Calculated properties

* orthorhombic NaAlF4 (010) deposited on cubic LaAlO3 (110): r2SCAN+rVV10 work of separation 0.78 J/m², shortest distance across 2.19 Å, interface dipole -1.28 eV
* N_Si at the abrupt SiO2/Si(110) interface, 1.59×10¹⁴ per cm²: r2SCAN (remark: another sort of site lies lower; energies inside the oxide are probably several eV too high; an idealized interface; this method failed its lab check) energy relative to the main interface site (in place of O, in the interior of SiO2) 1.51 eV
* Sc3Si5 on Si(001), with segregated Ba: r2SCAN interface energy 0.87 J/m²
* P63/mmc Ti2GaN(10-11) on I-42m Cu2CdSiTe4(001): r2SCAN+rVV10 with HSE06 band edges (remark: this method failed a lab check: a barrier's change between two metals on one substrate) electron barrier 0.55 eV, hole barrier 0.59 eV
* orthorhombic Ti3B4 (001) deposited on post-perovskite CaPtO3 (011): r2SCAN+rVV10 shortest distance across 1.77 Å, interface dipole -1.53 eV
* rhombohedral RbDyS2 (10-14) deposited on cubic BaSnO3 (110): r2SCAN+rVV10 work of separation 0.83 J/m², shortest distance across 2.24 Å, interface dipole -0.12 eV
* V3Si/Ge (111) contact: r2SCAN with HSE06 band edges electron barrier 0.57 eV, hole barrier 0.08 eV
* hexagonal Co (0001) deposited on cubic VN (100): r2SCAN+rVV10 shortest distance across 1.92 Å
* TiO2 (110) (P42/mnm) deposited on zircon-type ZrSiO4 (100): r2SCAN+rVV10 work of separation 0.74 J/m², shortest distance across 2.11 Å, interface dipole 0.40 eV
* orthorhombic ScSi (001) deposited on bixbyite Gd2O3 (110): r2SCAN+rVV10 shortest distance across 1.99 Å, interface dipole 2.17 eV
* cubic CuCl (110)/cubic AlP (110) stack: HSE06 (remark: this method missed its lab check) valence offset (film less substrate) 0.10 eV, conduction offset (film less substrate) 0.19 eV
* PtS2 monolayer contacted by Sn (100): r2SCAN+rVV10 unrelaxed work of separation 0.467 J/m², spacing 2.978 Å, work function of the contact 4.141 eV, change of vacuum level on adding the sheet 0.850 eV
* interfacial carbon impurity on silicon lattice sites, epitaxial CoSi2(111) on Si(111), type A, 1.95×10¹⁴ per cm²: r2SCAN (remark: another sort of site lies lower; the contact is strongly strained; a lone dopant may differ; an idealized interface; this method failed its lab check) energy relative to the main interface site (in place of Si, in the interior of Si) 0.07 eV, energy relative to the main interface site (in place of Si, in the sixth atomic layer of Si) 0.05 eV, energy relative to the main interface site (in place of Si, in the third atomic layer of Si) 0.00 eV, energy relative to the main interface site (in place of Si, in the second atomic layer of Si) 0.21 eV, energy relative to the main interface site (in place of Si, in the first atomic layer of Si) 0.60 eV, energy relative to the main interface site (in place of Co, in the interior of CoSi2) 0.60 eV
* Cu(111) on WSi2(101) (molybdenum disilicide structure): r2SCAN+rVV10 work of separation 3.36 J/m², work of adhesion (at most twice the metal's surface energy) 3.36 J/m², contact angle 35 degrees, spacing 1.80 Å
* film of hexagonal YSi2 (10-11) on hexagonal ZnO (11-20): r2SCAN+rVV10 with HSE06 band edges (remark: this method failed a lab check: a barrier's change between two metals on one substrate) electron barrier -0.09 eV, hole barrier 2.61 eV
* a-Y0.8Ba0.2O1.4 gate dielectric on 4H-SiC: r2SCAN with hybrid band edges (remark: a learned potential made the glass; this method failed a lab check: barrier for electrons) electron barrier -0.166 eV
* orthorhombic InPO4 (011) deposited on rhombohedral Fe2O3 (01-12): r2SCAN+rVV10 work of separation 1.12 J/m², shortest distance across 1.96 Å, interface dipole 0.86 eV
* tetragonal AlInAs2 (001) [zincblende (100)] deposited on rhombohedral LaCuO2 (01-12): r2SCAN+rVV10 work of separation 0.87 J/m², shortest distance across 2.22 Å, interface dipole 1.34 eV
* amorphous Nd0.9Al0.1O1.5 on GaN: r2SCAN (remark: a learned potential made the glass) insulator density 6.388 g/cm³, insulator's optical permittivity 4.019
* monoclinic Ta2O5 (100) deposited on hexagonal Ru (0001): r2SCAN+rVV10 (remark: this method missed its lab check) static permittivity of the film along the normal 28.3
* Pnnm FeP2(101) on Cmc21 Cs2Se3(010): r2SCAN+rVV10 with HSE06 band edges valence offset (film less substrate) 0.65 eV, conduction offset (film less substrate) 0.63 eV
* I-42d CuInSe2(101) on I-42d CdSiAs2(101): r2SCAN+rVV10 with dielectric-dependent hybrid r2SCAN band edges (remark: this method missed its lab check) valence offset (film less substrate) -0.37 eV, conduction offset (film less substrate) -1.14 eV
* MoSe2 on PbFI: r2SCAN+rVV10 binding energy 12.73 meV/Å², spacing 3.683 Å, interface dipole 0.137 eV
* BiOCl monolayer contacted by Ti (0001): r2SCAN+rVV10 (remark: the sheet didn't stay whole) unrelaxed work of separation 5.324 J/m², spacing 1.793 Å, work function of the contact 4.610 eV, change of vacuum level on adding the sheet 2.509 eV
* SiGe (Ge content 96.875%)/ZnSeTe (Te content 18.75%) heterostructure, coherently strained to (110)-oriented Ge: HSE06+SOC hole barrier from the first layer into the second 1.160 eV, computed first layer's gap 0.724 eV, computed second layer's gap 2.020 eV
* monolayer WSi2N4 stacked on monolayer MoTeS: r2SCAN+rVV10 with HSE06 band edges electron barrier from the lower sheet into the upper 1.820 eV
* SnO monolayer contacted by Ir (111): r2SCAN+rVV10 with HSE06 band edges (remark: this method failed a lab check: a barrier's change between two contacts, against spectra) electron barrier 1.688 eV, hole barrier 2.30 eV
* monolayer ZrSSe stacked on monolayer PdSe2: r2SCAN+rVV10 with HSE06 band edges (remark: this method failed a lab check: barrier for holes) hole barrier from the lower sheet into the upper 0.262 eV
* a-Sc0.6Al0.4O1.5 gate dielectric on AlGaAs2: r2SCAN with hybrid band edges (remark: a learned potential made the glass; this method failed its lab check) electron barrier 1.569 eV, hole barrier 3.147 eV
* F-43m AlP(110) on I-42d CuAlS2(110), fit 2: r2SCAN+rVV10 work of separation 1.89 J/m², shortest distance across 2.23 Å, interface dipole -0.05 eV
* cubic ZnSe (100)/chalcopyrite MgGeP2 (001) stack: r2SCAN+rVV10 with HSE06 band edges (remark: not checked against measurements) valence offset (film less substrate) 0.13 eV, conduction offset (film less substrate) 0.39 eV
* a-Ti0.9Sn0.1O1.71N0.19 gate dielectric on GaN: r2SCAN with hybrid band edges (remark: a learned potential made the glass) hole barrier 0.356 eV